DFT results

Crystal	Space group	Case	Method	μh (best axis, full matrix elements) [cm² V⁻¹ s⁻¹]	Basal-plane hole mobility (tetragonal, trigonal or hexagonal crystal) [cm² V⁻¹ s⁻¹]	μp ∥ c (uniaxial crystal) [cm² V⁻¹ s⁻¹]	μ(m*_DOS/m0)^(3/2) for holes [cm² V⁻¹ s⁻¹]	Hole transport relaxation time τh [fs]	abs(S) at nh = 10¹⁸ cm⁻³ (same model) [μV/K]
LiRhSeS	No. 156	carriers: holes	PBEsol, with HSE06's band energies	85	85	67	300	32	520